Simulation summary

rhombohedral AlSb in R-3m, at 8 GPa | r2SCAN | density 6.087 g cm⁻³ | relative change in volume ΔV/V0 -10.16 % [experiment: AlSb (F-43m) at ambient pressure: density = 4.26 g/cm³ (300 K)]
BaSrCuO3 in Imm2, -2.25% biaxial strain in the (001) plane, other dimensions held | SevenNet-l3i5 (machine-learned potential) | total energy per atom referenced to zero strain 10.89 meV/atom | avg. in-plane stress (+ = tension) -5.041 GPa